Simulation summary

| Compound | Case | Method | Remark | Tensile (+) or compressive (−) surface stress along the cell's 6.69 Å axis [N/m] | Surface stress f⊥ (perpendicular to the 6.69 Å cell edge, positive for tension) [N/m] | Absolute shear surface stress along the 6.69 Å lattice vector [N/m] |
|---|---|---|---|---|---|---|
| isolated slab with 5 metal-atom layers built from bulk P21/c HfO2 in the (-111) orientation | per face and per 44 Å² cell: 1 O exchanged, each for 2 Cl | r2SCAN+rVV10 | not checked against measurements | 0.92 | 1.72 | 0.02 |